Q: What does r²SCAN+rVV10 give for the reaction SiH2Cl* + H* → SiH2* + HCl(g) (elimination from an adsorbed fragment; the group's Cl leaves with the other site's H, and its Si atom bonds to that site) at an atom of a step's edge and the lower terrace's nearest (Si-SiH2Cl and C-H) on otherwise H-covered 4H-SiC(000-1) with bilayer steps (2.62 nm² cell)?
A: The d(Cl–H) at the TS (bond formed) is 1.77 Å, the d(Si–C) at the TS (bond formed) is 2.09 Å, the TS bond length of the Si–Cl bond that is cleaved is 3.03 Å, the TS bond length of the C–H bond that is cleaved is 1.39 Å and the lower bound on the magnitude of the imaginary frequency at the transition state is 961 cm⁻¹.

Task: estimate the r²SCAN+rVV10 result for the reaction Cl* + H* → HCl(g) (recombinative desorption) at neighbouring atoms of two dimers in one row (Ge-Cl and Ge-H) on otherwise clean Ge(001)-2×1 under −1.5% in-plane strain (A = 2.48 nm² per surface cell).
Answer: d(Cl–H) at the TS (bond formed) 1.44 Å, TS bond length of the Ge–H bond that is cleaved 2.04 Å, TS bond length of the Ge–Cl bond that is cleaved 2.60 Å and lower bound on the magnitude of the imaginary frequency at the transition state 92 cm⁻¹

Task: estimate the r²SCAN+rVV10 result for the reaction Cl* + H* → HCl(g) (recombinative desorption) at two bonded surface atoms (Si-Cl and Ge-H) on otherwise H-covered Si(110) (1.25 nm² cell).
Answer: d(Cl–H) at the TS (bond formed) 1.36 Å, TS bond length of the Ge–H bond that is cleaved 2.28 Å, TS bond length of the Si–Cl bond that is cleaved 2.53 Å and lower bound on the magnitude of the imaginary frequency at the transition state 123 cm⁻¹